DFT results

| compound | system | functional | remark | result |
|---|---|---|---|---|
| clean Mo(110) surface | band of the C-C stretch of CH3 bonded to C (mixed with the bend of CH bonded to two C and two Mo; C-C stretch of C bonded to three C and Mo; one mode per cell) at the reacting site after the step Pt(MeCp)Me3 → Pt(MeCp)Me2* + Me*, 1.1 nm² cell | r²SCAN+rVV10 | such values missed their lab check in r2SCAN+rVV10; other bonds also changed, which the equation doesn't show; the product may have lower forms | vibrational frequency in the harmonic approximation 1310 cm-1; harmonic band position after H → D exchange 1273 cm-1 |
| Cl_O defect in amorphous InGaZnO4 with a low mass density of 5.24 g cm⁻³ | at an O site originally bonded to Ga at 1.86 Å, Ga at 1.90 Å, Zn at 2.03 Å, Zn at 2.27 Å | HSE06 | a learned potential made the glass; not checked against measurements; one site in one model; one of its charges may have a lower form; the ion has left its site, so it's more like an interstitial near a neutral vacancy; it settled at another place or with other bonds; includes a lasting rearrangement of the glass; a lower form of another sort isn't counted | (1+/1-) CTL below the CBM -0.45 eV |
| Zn replacing Hf near the interface of an amorphous HfO2 layer on amorphous InGaZnO4 | 0.5 Å into the amorphous HfO2 from interface 2, at a site bonded to 8 O | TASK | one site in one model; a metastable level in HSE06; the glass itself may hold the carrier; includes a wider rearrangement of the stack; involves a charge at which the stack's own anions bond to each other; not converged with the cell's size; the same calculation in HSE06 missed its lab check | (+1/0) charge transition level above the VBM of amorphous InGaZnO4 0.48 eV |
| clean (110) facet of RuO2 | ordered monolayer of the carboxylic acid C5H10O2 (R-COOH → RCOO* + H*, R = butyl, H* on a surface anion), 2.55 molecules per nm², 1 per cell | BEEF-vdW on rev-vdW-DF2 geometries | not checked against measurements; r2SCAN+rVV10's magnetism here may be an artefact | bare-substrate work function 5.78 eV |
| gaseous Ru(CH3S)Cp(CO)2 | - | ωB97X-D3(BJ) | - | dipole moment 4.64 D |
| 2H-WSe2 (P63/mmc) substitutionally doped with tellurium to 6.7×10²⁰ cm⁻³ (2.08% of the selenium sites) | bulk layered crystal, periodic array of neutral dopants, at the undoped r2SCAN+rVV10 lattice, no spin-orbit coupling | LAK on r²SCAN+rVV10 geometries | not checked against measurements | VBM energy of the doped crystal relative to the pristine VBM, after alignment at the host cores 0.001 eV; retained spectral weight at the valence band maximum (VBM) 100 %; Te contribution to the valence band maximum 0.6 %; ΔE_C on doping (host-core aligned) -0.012 eV; retained spectral weight at the conduction band minimum (CBM) 99 %; Te contribution to the conduction band minimum 1.2 % |
| wurtzite CdSe (P63mc) with I on 2.78% of the Se sites (4.9×10²⁰ cm⁻³) | periodic array of neutral dopants, at the undoped r2SCAN+rVV10 lattice, no spin-orbit coupling | TASK on r²SCAN geometries | the same calculation in HSE06 missed its lab check | calculated E_g(doped) − E_g(undoped), taken between host-like band edges -0.020 eV |
| Al(CH3)Br on Al-terminated ZrAl3(110) with the ZrAl₃-type (D0₂₃) structure | - | rev-vdW-DF2 | - | shortest Al–Zr bond length between adsorbate and surface 2.80 Å; shortest bond from adsorbate Al to surface Al 2.88 Å; shortest Br–Al bond length between adsorbate and surface 2.54 Å; adsorbate Al–Br bond length 2.60 Å; adsorbate Al–C bond length 1.97 Å; adsorbate C–H bond length 1.10 Å |